compound  case  theory  remark  core-level O 1s binding-energy shift (relative to its element's mean in the defect-free film) [eV]
amorphous oxide with a metal composition of In:Ga:Zn = 1:2:1  O atom (neighbours Ga at 1.87 Å (which has 4 O), Zn at 2.08 Å (4 O), In at 2.18 Å (6 O), In at 2.40 Å (6 O); 2.6 Å from the defect) at an O vacancy (charge +2; the missing O was bonded to 1 In and 2 Ga; nearest metals In at 2.4 Å, Ga at 2.4 Å, Zn at 2.7 Å, Zn at 2.8 Å and Zn at 3.0 Å)  r²SCAN ΔSCF  not checked against measurements; a learned potential made the glass; without the cell's charged background, about 0.2 eV higher per unit of positive charge  0.05